Computed values

Calculations on strontium lutetium oxide [Cmcm, #63] (at T = 600 K) with r²SCAN yield a single-grain lattice thermal conductivity κl (a axis, 100 nm grain) of 5.0 W/mK, a b-axis κph within one 100 nm crystallite of 2.8 W/mK and a single-grain lattice thermal conductivity κl (c axis, 100 nm grain) of 2.4 W/mK.
With r²SCAN, we obtain for Y5ScN6 [C2/m] a volume of 14.1 A^3/atom.
Calculations on Ba₃Bi₂O₆ [I4/mmm, #139] with r²SCAN yield a maximum polar LO phonon wavenumber of 635 cm-1.
Calculations on Sr₃In₂P₄ [Pnnm, #58] with r²SCAN+rVV10 yield a r.m.s. amplitude of vibration of strontium parallel to the a axis at 298 K of 0.123 Å, a root-mean-square displacement of strontium atoms along b at 298 K of 0.097 Å, a 298 K rms displacement ⟨u_c²⟩^(1/2) of strontium atoms of 0.090 Å, a r.m.s. amplitude of vibration of indium parallel to the a axis at 298 K of 0.098 Å, a root-mean-square displacement of indium atoms along b at 298 K of 0.086 Å and a 298 K rms displacement ⟨u_c²⟩^(1/2) of indium atoms of 0.094 Å.
With r²SCAN, we obtain for anhydrite (CaSO4) [Cmcm] a fixed-lattice dE_VBM/dT at 300 K of 0.63 meV/K, a ZPR_v at fixed lattice constants of 428 meV and a valence band edge shift at 300 K (fixed lattice) of 534 meV.
With r²SCAN, we obtain for L12 Mn₃Ir a pressure shift rate of the highest-frequency vibrational mode of 2.8 cm-1/GPa, a mode Grüneisen parameter γ(ω_max) of 1.49, a minimum mode Grüneisen parameter for frequencies at or above 50 cm-1 of 1.49 and a B of 142 GPa.
With r²SCAN, we obtain for HgGa₄As₄S [R3m, #160] a computed lowest direct bandgap including spin-orbit interaction of 0.59 eV.
With r²SCAN, we obtain for beta-tin [I4₁/amd, #141] a 298 K rms displacement ⟨u_c²⟩^(1/2) of tin atoms of 0.147 Å and an rms displacement of Sn perpendicular to c at 298 K of 0.126 Å.